First-principles data

PBEsol predicts that an atomic Cl adsorbate on the (110)-oriented surface of ruthenium monoaluminide in Pm-3m, No. 221 (unreconstructed vicinal (5 4 -1) surface, steps along [1-11], 10.9 Å terraces, one Cl per 10.3 Å of step, Cl at the step bonded to 1 step-foot, 1 terrace and 1 step-edge Ru) has a height h above the ideal (unrelaxed) step edge of -0.05 angstrom, a lateral offset from the unrelaxed step edge toward the lower terrace of 2.36 angstrom and a minimum Cl-Ru distance of 2.41 angstrom.
r²SCAN gives a Si vacancy near the SiO2/Si0.5Ge0.5(001) interface (Si0.5Ge0.5 strained to Si) (in the Si0.5Ge0.5, 4.9 Å away from interface 1, site bonded to 2 germanium and 2 silicon atoms) (remark: one site in one model; one charge is only metastable; a nearby site is lower; a lower state of another sort isn't counted; a broken-symmetry spin state; the same calculation in HSE06 missed its lab check) an E_t − E_v (+1/0), Si0.5Ge0.5 of -0.48 eV and an E_t − E_v (0/-1), Si0.5Ge0.5 of -0.07 eV.